Computed values

unpassivated, adsorbate-free Si(001) surface, 2×1, reaction C2H2(g) → C2H2* (addition to dangling bonds; one C atom bonds to each site) at the two atoms of one dimer (bare Si and bare Si), slab model with a 2.36 nm² lateral cell
functional: r2SCAN+rVV10
TS bond distance C-Si, shorter of the two bonds formed in the reaction: 2.00 Å
TS bond distance C-Si, longer of the two bonds formed in the reaction: 3.02 Å
lower bound on ν‡ (imaginary mode, absolute value): 102 1/cm